DFT results

## La3SeS2 in P-3m1, neutral La interstitial, 24-atom cell
AM05 results
D(E) averaged from about 0.4 eV below to about 0.4 eV above E_F: 0.538 states/eV per atom

## orthorhombic MgSiN2, point defect Ge_N (site 2 of 2), 1-in-16 replacement
r2SCAN meta-GGA results
total magnetization of the cell: 1 μ_B
maximum local spin moment: 0.232 μ_B

## KGaPo2 in I4/mcm
DFT (PBEsol) results
formation enthalpy: -0.48 eV per atom

## Ga6Au3Sr2 in P-62m
MACE-MPA-0 (machine-learned potential) results
incompressibility: 55 GPa

## Y2TeSe in P63/mmc, (11-20) surface, 10.2 Å film
HSE06 hybrid DFT results
calculated E_g: 0.00 eV

## Ti5Se4 in I4/m, point defect Pb_Ti (7-fold site), 1-in-15 replacement
PET-OMat-S (machine-learned potential) results
substitution energy: 3.51 eV

## Ag3AuS2 in C2/c, neutral Ag vacancy (12-fold site), 24-atom cell, from the pure elements
LAK results
remark: doubtful: it includes the strain energy of another functional's geometry
E_f: 0.45 eV

## Ir8V, (110) slab, parent-cubic {100} orientation, thickness of about 11 Å, with replacement of the outermost iridium by copper
DFT (PBEsol) results
workfunction: 4.36 eV

## Ga6PtHf in R-3m
HSE06 hybrid DFT results
formation enthalpy: -0.40 eV per atom

## SiO2 in C2/m
HSE06 hybrid DFT results
calculated largest spacing between adjacent energy levels near the Fermi level: 7.337 eV
calculated HOMO-LUMO gap: 7.337 eV
experiment: SiO2 (phase not stated): band gap 9.0 eV (indirect)

## MoMgCa2O6 in Fm-3m
DFT (PBEsol) results
Poisson's ratio from the Hill-averaged bulk and shear moduli: 0.271
longitudinal sound velocity v_l (polycrystalline): 7.794 km s⁻¹
transverse sound velocity v_t of the polycrystalline aggregate: 4.369 km s⁻¹
elastic Debye temperature θ_D: 638.3 K

## Bi4As2S3 in P-3m1, neutral point defect As_S (6-fold site), 36-atom simulation cell, with respect to the elemental phases
r2SCAN+D4 results
E_f: 1.69 eV

## HfSSe in C2/c, 2D slab, 1-layer slab
r2SCAN+D3(BJ) results
VBM depth below vacuum: 6.22 eV

## Au2MgSrGe2 in P-3m1
DFT-LDA results
mean atomic volume: 20.2 Å^3/atom

## ordered Nb2WSi0.5Ge1.5 in Amm2
MACE-MPA-0 (machine-learned potential) results
incompressibility: 205 GPa

## SnHf3O8 in P2
r2SCAN meta-GGA results
a-axis lattice constant: 4.883 Å
unit-cell edge length b: 5.728 Å
lattice constant c: 5.217 Å

## Au2MgCa in R-3m
MGGAC results
D(E) averaged from about 0.2 eV below to about 0.2 eV above E_F: 0.439 states/eV per atom
mean carrier speed at the Fermi energy: 7.941 10⁵ m/s

## CaTeMoO6 in P-421m
r2SCAN meta-GGA results
electron effective mass m*: 1.49 m_0

## In2Ni2Ca in C2/m, (0 1 0) slab, 11.9 Å thick layer
r2SCAN meta-GGA results
surface energy: 1.10 J m-2

## MoNb2Hf in P4/mmm
r2SCAN meta-GGA results
mean atomic volume: 18.3 Å^3/atom

## Rh4YLa2Sb3 in P-4m2, neutral point defect O_i, 30-atom simulation cell, with respect to the elemental phases
HSE06 hybrid DFT results
remark: doubtful: it includes the strain energy of another functional's geometry
E_f: -3.68 eV

## rhombohedral FeBiO3, point defect K_Bi, 1-in-8 replacement
HSE06 hybrid DFT results
calculated largest spacing between adjacent energy levels near the Fermi level: 1.494 eV
calculated HOMO-LUMO gap: 1.494 eV
total magnetization of the cell: 2 μ_B
maximum local spin moment: 4.120 μ_B

## HgZn4S3Te2 in R3m, (11-20) surface, 4.1 Å film
PBEsol+D3(BJ) results
surface energy: 0.54 J m-2

## Co2P in P-62m, Ni substituting for Co (4-fold site), 1 in 18
DFT (PBEsol) results
D(E) averaged from about 0.4 eV below to about 0.4 eV above E_F: 0.958 states/eV per atom
electron spin polarization in an energy window around E_F: -46.77 %
total magnetization of the cell: 8.216 μ_B
maximum local spin moment: 0.917 μ_B

## Hf4Ti2Al3C3 in C2/c, neutral Al-on-Ti antisite, 24-atom cell, from the pure elements
vdW-DF3-opt1 results
remark: doubtful: it includes the strain energy of another functional's geometry
E_f: 2.11 eV

## AuNi in P4/nmm, (0 0 1) slab, 13.9 Å thick layer
DFT (PBEsol) results
net spin moment: 0.26 μ_B/atom

## ordered Cd0.25Zn0.75Se0.5Te0.5 in P3m1, point defect Sb_Te (next to 3 Cd and 1 Zn), Sb doping level: 12.5%
DFT (PBEsol) results
remark: doubtful: the moment doesn't fit the electron count, so bands are partly filled on this k-mesh
total magnetization of the cell: 0.667 μ_B
maximum local spin moment: 0.153 μ_B

## Al3Ru6NbTi2 in C2/m, neutral point defect Va_Ru (next to 4 Al, 1 Nb and 3 Ti), 24-atom supercell
HSE06 hybrid DFT results
D(E) averaged from about 0.4 eV below to about 0.4 eV above E_F: 0.389 states/eV per atom

## Sn2Ag5 in P-1, point defect Zn_Ag (next to 8 Ag and 4 Sn), 1-in-20 replacement
GAM results
D(E) averaged from about 0.4 eV below to about 0.4 eV above E_F: 0.301 states/eV per atom

## Pd2Co in C2/m, (1 0 0) slab, 9.7 Å thick layer
r2SCAN meta-GGA results
surface energy: 1.83 J m-2

## WRh2Cu, (100) film, about 8 Å thick ({110} on the underlying tetragonal axes), with Ni for the outermost Cu
PBEsol+DMFT results
calculated E_g: 0.00 eV

## Nb3AlC2N2 in P3m1, neutral Al-on-Nb antisite (next to 1 C and 3 N), 32-atom cell
r2SCAN meta-GGA results
D(E) averaged from about 0.4 eV below to about 0.4 eV above E_F: 0.307 states/eV per atom